- TaNb₂GeC₂ (No. 194), no spin: r2SCAN volume per atom 13.2 Å³ per atom
- Ta₂O₄(CO₃) (No. 10): r2SCAN volume per atom 12.6 Å³ per atom
- TiMo₂In (No. 129): r2SCAN volume per atom 17.9 Å³ per atom
- Ni₂Pt (No. 139): r2SCAN volume per atom 12.3 Å³ per atom
- MgHgTe2 (R-3m): r²SCAN+rVV10 volume per atom 35.1 Å³ per atom
- WSi₂N₄ (No. 11): r2SCAN volume per atom 10.5 Å³ per atom
- TlErZnS₃ (No. 63): r2SCAN volume per atom 24.4 Å³ per atom
- Ti₄CrC₅ (No. 87): r2SCAN volume per atom 9.8 Å³ per atom